DFT results

Ga3Al3N5P (space group Pmm2, #25) (-1% [010] uniaxial strain) was studied in r²SCAN-L, where its reflectance at 589 nm equals 18.59 %, its refractive index at 589 nm equals 2.513, its extinction coefficient at 589 nm equals 0.076, its refractive index at 193 nm equals 2.549 and its extinction coefficient at 193 nm equals 1.916.
Within r2SCAN, Mg2TeO5 (space group Cmcm, #63) is found to have a reflectance at 589 nm of 8.377 %, an extinction coefficient at 589 nm of 0.000 and an extinction coefficient at 193 nm of 0.314.
Within WC, InGa6P4Sb3 (space group Cm, #8) is found to have a reflectance at 589 nm of 43.45 %, a refractive index at 589 nm of 4.430, an extinction coefficient at 589 nm of 1.360, a refractive index at 193 nm of 0.872 and an extinction coefficient at 193 nm of 2.447.
Ti4CuRh (space group P4/mmm) was studied in PBEsol, where its reflectance at 589 nm equals 64.52 %, its refractive index at 589 nm equals 3.430, its extinction coefficient at 589 nm equals 4.364, its refractive index at 193 nm equals 0.968 and its extinction coefficient at 193 nm equals 2.432.
TiNi3AlGa (space group Pmm2, #25) was studied in PBEsol, where its reflectance at 589 nm equals 44.27 %, its refractive index at 589 nm equals 3.225, its extinction coefficient at 589 nm equals 2.301, its refractive index at 193 nm equals 1.628 and its extinction coefficient at 193 nm equals 2.497.
Y2ScBN4 (space group I-4m2, #119) was studied in PBEsol, where its reflectance at 589 nm equals 31.28 %, its refractive index at 589 nm equals 3.067, its extinction coefficient at 589 nm equals 1.145, its refractive index at 193 nm equals 2.152 and its extinction coefficient at 193 nm equals 1.627.
Ca2VO4 (space group I-42d, #122) (non-spin-polarized) was studied in SCAN+rVV10, where its reflectance at 589 nm equals 10.08 %, its refractive index at 589 nm equals 1.928, its extinction coefficient at 589 nm equals 0.056, its refractive index at 193 nm equals 2.055 and its extinction coefficient at 193 nm equals 0.819.
SrO2 (space group Pnma) (+1.6% biaxial strain in the (001) plane) was studied in PBEsol, where its reflectance at 589 nm equals 8.000 %, its refractive index at 589 nm equals 1.789, its extinction coefficient at 589 nm equals 0.000, its refractive index at 193 nm equals 2.126 and its extinction coefficient at 193 nm equals 0.255.
CuVO3 (space group Im-3, #204) (under biaxial strain of +1.6% in the (111) plane) was studied in PBEsol (remark: doubtful: two programs disagree under PBEsol), where its reflectance at 589 nm equals 27.40 % and its extinction coefficient at 589 nm equals 1.440.
Mn7Ru (space group I4/mmm) (on the lattice of V7Ru) was studied in r2SCAN, where its reflectance at 589 nm equals 58.56 %, its refractive index at 589 nm equals 2.195, its extinction coefficient at 589 nm equals 3.314, its refractive index at 193 nm equals 1.126 and its extinction coefficient at 193 nm equals 1.861.
Within r2SCAN, AgCd2GaO4 (space group Aem2, #39) is found to have a reflectance at 589 nm of 13.17 %, a refractive index at 589 nm of 2.007, an extinction coefficient at 589 nm of 0.451, a refractive index at 193 nm of 1.832 and an extinction coefficient at 193 nm of 0.645.
MgHg5SeTe5 (space group P3m1, #156) (-2.25% [1-100] uniaxial strain) was studied in MS1 (remark: doubtful: the k-mesh, or the interpolation on it, may be too coarse), where its reflectance at 589 nm equals 36.59 %, its refractive index at 589 nm equals 3.256 and its extinction coefficient at 589 nm equals 1.558.